First-principles data

With transition-state theory on r2SCAN+rVV10, we obtain for the reaction GeH4(g) → GeH3* + H* (dissociative adsorption) at the two atoms of one dimer (bare Ge and bare Ge) on unpassivated, adsorbate-free Ge(001) surface, 2×1 (surface supercell of 2.56 nm²) (remark: this method missed its lab check on barriers) a log10 r (r in s⁻¹ per free site), from the gas phase at 1 Torr and 300 °C of 0.9, a log10 r (r in s⁻¹ per free site), from the gas phase at 1 Torr and 400 °C of 1.2, a log10 r (r in s⁻¹ per free site), from the gas phase at 1 Torr and 500 °C of 1.5, a log10 of the surface reaction rate constant in s⁻¹, starting from the adsorbed state, at 300 °C of 7.2, a log10 of the surface reaction rate constant in s⁻¹, starting from the adsorbed state, at 400 °C of 8.0 and a log10 of the surface reaction rate constant in s⁻¹, starting from the adsorbed state, at 500 °C of 8.6.
With transition-state theory on HSE06-D3(BJ)//r2SCAN+rVV10 with a ωB97M-V cluster correction, we obtain for the reaction Ge2H6(g) → GeH3* + GeH3* (dissociative adsorption) at the two atoms of one dimer (bare Si and bare Si) on otherwise Cl-terminated Si(001)-(2×1) (surface supercell of 2.36 nm²) (remark: r2SCAN+rVV10 missed its lab check on barriers; a lower path may exist) a log10 r (r in s⁻¹ per free site), from the gas phase at 1 Torr and 400 °C of 0.0, a log10 r (r in s⁻¹ per free site), from the gas phase at 1 Torr and 600 °C of 0.5, a log10 r (r in s⁻¹ per free site), from the gas phase at 1 Torr and 800 °C of 0.8, a log10 r (r in s⁻¹ per free site), from the gas phase at 1 Torr and 1000 °C of 1.1, a log10 of the surface reaction rate constant in s⁻¹, starting from the adsorbed state, at 400 °C of 5.2 and a log10 of the surface reaction rate constant in s⁻¹, starting from the adsorbed state, at 600 °C of 6.9.